{"compound": "ZnMg3O4", "space_group": "Pm-3m, cubic", "system": "neutral V_Zn center, 32-site supercell, all Δμ = 0 relative to the elemental phases", "method": "MACE-MPA-0 (machine-learned potential)", "formation enthalpy [eV]": 3.03}
{"compound": "Si3C", "space_group": "R-3m, rhombohedral", "system": "neutral V_Si center (next to 1 C), 32-atom host supercell, Si-rich regime", "method": "DFT (PBEsol)", "formation enthalpy [eV]": -0.61}
{"compound": "Fe4CoNi3", "space_group": "Cmmm", "system": "neutral Ni vacancy (next to 2 Co, 8 Fe and 2 Ni), 32-atom cell, from the pure elements", "method": "DFT (PBE)", "formation enthalpy [eV]": 2.03}
{"compound": "Zn2CdBeS4", "space_group": "P3m1, trigonal", "system": "neutral S_i center, 32-site supercell, all Δμ = 0 relative to the elemental phases", "method": "SevenNet-l3i5 (machine-learned potential)", "formation enthalpy [eV]": 1.14}
{"compound": "In3NPAs", "space_group": "P3m1, trigonal", "system": "neutral V_As center, 24-site supercell, all Δμ = 0 relative to the elemental phases", "method": "MACE-MPA-0 (machine-learned potential)", "formation enthalpy [eV]": 1.16}
{"compound": "4Hb-TaSe2", "space_group": "P63/mmc, hexagonal", "system": "neutral V_Ta center (site 1 of 2), 36-atom host supercell, Se-rich regime", "method": "PBE+D3(BJ)", "formation enthalpy [eV]": 1.36}
{"compound": "AlGaIn2Sb4", "space_group": "P3m1, trigonal", "system": "neutral Sb_Ga center, 32-site supercell, all Δμ = 0 relative to the elemental phases", "method": "PET-OMat-S (machine-learned potential)", "formation enthalpy [eV]": 1.11}
{"compound": "GeSiO4", "space_group": "Cmmm, orthorhombic", "system": "neutral V_O center (next to 2 Ge and 1 Si), 24-site supercell, all Δμ = 0 relative to the elemental phases", "method": "DFT (PBEsol)", "formation enthalpy [eV]": 4.72}
{"compound": "In2GeSiO7", "space_group": "Cm, monoclinic", "system": "neutral H_i center, 33-site supercell, all Δμ = 0 relative to the elemental phases", "method": "BLYP+D3(BJ)", "remark": "doubtful: it includes the strain energy of another functional's geometry", "formation enthalpy [eV]": 0.74}
{"compound": "PbSnTe2", "space_group": "P4/nmm, tetragonal", "system": "neutral V_Pb center, 32-site supercell, all Δμ = 0 relative to the elemental phases", "method": "DFT (PBE)", "remark": "doubtful: it includes the strain energy of another functional's geometry", "formation enthalpy [eV]": 1.13}
{"compound": "WNbB4", "space_group": "P-6m2, hexagonal", "system": "neutral V_Nb center, 48-site supercell, all Δμ = 0 relative to the elemental phases", "method": "r2SCAN meta-GGA", "remark": "doubtful: it includes the strain energy of another functional's geometry", "formation enthalpy [eV]": 4.51}
{"compound": "ZnCd3Te4", "space_group": "P3m1, trigonal", "system": "neutral Cd_Zn center, 32-site supercell, all Δμ = 0 relative to the elemental phases", "method": "DFT (PBE)", "formation enthalpy [eV]": -0.11}